GGA-PBEsol predicts that Al replacing Si (site 2 of 2) in HfSiC₂ [P3m1, No. 156] (sublattice concentration 1/8) (remark: doubtful) has a total spin moment per cell of 0.313 μB and a maximum local spin moment of 0.055 μB.
WC gives neutral interstitial Rh in Al₂Rh [P4/mmm, No. 123] (24-atom cell, Al-rich growth conditions) an E_form of -0.2 eV.
GGA-PBEsol gives a (110)-oriented fct iron platinum surface (5.7 Å thick layer) a vacuum work function of 5.1 eV.
PBE+D3(BJ) gives Sb replacing Sn (site 3 of 3) in Ti₂Sn₃S₅Se₅ [P3m1, No. 156] (dopant: Sb, 11.1%) (remark: doubtful) a total spin moment per cell of 0.223 μB and a maximum local spin moment of 0.026 μB.
HSE06@PBE gives a (101̄0)-oriented wurtzite silicon carbide surface (slab thickness 8.0 Å, H-passivated) a valence band maximum below the vacuum level of 5.6 eV.
PET-OMat-S (machine-learned potential) gives a neutral Co vacancy defect in cubic Laves phase NbCo₂ (24-atom cell, Nb-rich growth conditions) an E_form of 1.6 eV.
GGA-PBEsol gives a (010)-oriented In₂AlPAs₂ surface [Imm2, No. 44] (12.5 Å thick layer) a γ_surf of 0.6 J m⁻².
DFT-LDA predicts that an atomically thin sheet of HfSTe [P3m1, No. 156] (1 layer thick) has an electronic density of states near the Fermi level (within about 0.2 eV) of 0.212 states/eV per atom.
GGA-PBEsol predicts that CdMgZn₂Se₂Te₂ [Cmm2, No. 35] (remark: doubtful: it includes the strain energy of another functional's geometry) has a formation energy per atom of -0.6 eV per atom.
GGA-PBEsol predicts that CdHgSTe [P3m1] (remark: doubtful) has a single-crystal elastic constant C44 of 11.40 GPa, a ν (Hill average) of 0.378, an isotropic aggregate VP of 3.139 km/s, a transverse elastic wave velocity in the polycrystal of 1.388 km/s and a Debye temperature ΘD from the average sound velocity of 151.1 K.
GGA-PBEsol predicts that In replacing Ge (site 5 of 6) in ordered Ge₀.₇₅Si₀.₂₅ [P3m1, No. 156] (sublattice concentration 1/24) has a substitutional energy of 0.8 eV.
PBE+D3(BJ) gives ScSbSe₂Te [R3m, No. 160] a unit-cell parameter a of 3.984 Å, a length of lattice vector c of 28.62 Å, a ρ of 5.728 g/cm^3, a nearest-neighbor distance averaged over all atoms of 2.791 Å and a mean interlayer distance of 9.540 Å.
PET-OMat-S (machine-learned potential) predicts that a neutral P vacancy defect (next to 4 In) in ordered In₀.₅Ga₀.₅P [P3m1, No. 156] (32-atom supercell, referenced to the pure elements) has an E_form of 1.9 eV.
GGA-PBE predicts that a neutral La antisite on the Y site in LaYB₄C₄ [P4/m, No. 83] (40-atom supercell, referenced to the pure elements) (remark: doubtful: it includes the strain energy of another functional's geometry) has an E_form of 0.2 eV.
GGA-PBE gives Cu2MnSiS4 [Pmn21] a magnetization M of 0.6 μB per atom.
MS2 gives NaAgSc₂Te₄ [P4/mmm, No. 123] an electronic density of states near the Fermi level (within about 0.4 eV) of 0.268 states/eV per atom.
MACE-MPA-0 (machine-learned potential) predicts that the (100) surface of alpha-cristobalite-like CO2 [P41212] (8.2 Å film) has a γ_surf of -0.6 J m⁻².
DFT-LDA gives Ag replacing Ca in Ca₂ZnP₂ [I4/mmm, No. 139] (sublattice concentration 1/10) (remark: doubtful: it includes the strain energy of another functional's geometry) a substitutional energy of 3.5 eV.
GGA-PBE gives an atomically thin sheet of HfZrSeSTe₂ a vacuum work function of 5.0 eV.
PET-OMat-S (machine-learned potential) predicts that the (001) surface of NbWMo [Cmcm] (4.6 Å film) has a γ_surf of 2.6 J m⁻².
r²SCAN gives ordered Sn₀.₅Ge₀.₅O₂ [Cmmm, No. 65] a calculated maximum gap around the Fermi energy of 1.833 eV and a calculated occupied-unoccupied gap of 1.833 eV.
optB86b-vdW predicts that an atomically thin sheet of ε-indium monoselenide (number of layers: 2) has a valence band maximum below the vacuum level of 5.8 eV.
GGA-PBEsol predicts that palladium monotelluride [P4₂/m, No. 84] has an electronic density of states near the Fermi level (within about 0.4 eV) of 0.299 states/eV per atom.
r²SCAN gives SnZn₃O₄ [Cm, No. 8] an average distance d_avg from Sn to the 4 nearest atoms of 2.380 Å.